Computed values

HSE06 predicts that a (11-20)-oriented film of LaScP2 (thickness: approx. 12 Å, indexing: ordered cell, substitution: Lu for outermost La) has an electronic density of states near the Fermi level (within about 0.2 eV) of 0.121 states/eV per atom.
r2SCAN+rVV10+SOC gives ZrAu2Ga (Fm-3m, #225) (remark: doubtful) an electronic density of states near the Fermi level (within about 0.2 eV) of 0.339 states/eV per atom.
PBEsol predicts that the MnP-type tungsten phosphide(010) surface (Pnma, #62) (film thickness 6.5 Å) has an electronic density of states near the Fermi level (within about 0.2 eV) of 0.641 states/eV per atom.
r2SCAN+SOC gives the Sc4Au2CuGa(11-20) surface (R-3m, #166) (film thickness 11.7 Å) an electronic density of states near the Fermi level (within about 0.2 eV) of 0.725 states/eV per atom.